Calculated properties

1. amorphous InGaZnO₄ quenched at 270 K/ps, O atom (neighbours Ga at 1.86 Å (which has 4 O), In at 2.08 Å (5 O), Zn at 2.24 Å (6 O), In at 2.30 Å (4 O); 3.53 Å from the defect) at an O vacancy holding one H (charge -1; as H on metal; the missing O was bonded to 2 In, 1 Ga and 1 Zn; nearest metals In at 1.9 Å, Ga at 1.9 Å, Zn at 2.0 Å, In at 2.7 Å and Ga at 3.6 Å): LAK on r2SCAN geometries (remark: such values missed their lab check; a learned potential made the glass; it may ionize in a larger cell; metals trap two of the electrons, and in HSE06 such forms are almost never as stable as charge +1) oxygen-17 quadrupolar coupling C_Q -2.87 MHz, asymmetry ηQ of the quadrupole coupling tensor 0.32